| formula | symmetry | case | theory | remark | ⁹¹Zr anisotropic hyperfine coupling constant b (A∥ = a + 2b) [MHz] |
|---|---|---|---|---|---|
| monoclinic ZrO₂ | - | oxygen-site vacancy (VO), charge -1, spin 1/2, on the O site with 4 Zr at a mean 2.21 Å, about C1 symmetry, nucleus: Zr with 7 O at 2.05 to 2.29 Å, 5.81 Å from the atom with the most spin | r2SCAN on HSE06 geometries | hardly checked against measurements for such a metal; the orbital term is left out, and may be large; the isotropic part lacks core polarization; in a test radical the isotropic part was over 25% off the all-electron value | 0.65 |
| monoclinic HfZrO₄ | Pc | hafnium-site vacancy (VHf), polar orthorhombic phase, Hf and Zr in alternate (001) planes, charge -1, spin 1/2, about C1 symmetry, nucleus: Zr with 7 O at 2.07 to 2.42 Å, 3.26 Å from the atom with the most spin | PBEsol on HSE06 geometries | the state is in doubt; the isotropic part lacks core polarization | 0.03 |